Calculated properties

Br₈Cr₅S (C2/m) | r2SCAN | net moment: 0.0 μB/atom
Ba₂O₆SrW (P2₁/c) | PBEsol | net moment: 0.0 μB/atom
KAcF4 (I41/amd) | r2SCAN | net moment: 0.0 μB/atom
nickel trifluoride (NiF₃) (P312) | r2SCAN | net moment: 0.0 μB/atom
K₂NiO₃ (C2/m) | r2SCAN | net moment: 0.0 μB/atom
F₈OsV (P2/c) | r²SCAN+U (remark: the magnetic order is undecided) | net moment: 0.0 μB/atom
B₄HNiTa₄ (Immm) | r2SCAN | net moment: 0.0 μB/atom
Se₃TaTl (Pnma) | r2SCAN | net moment: 0.0 μB/atom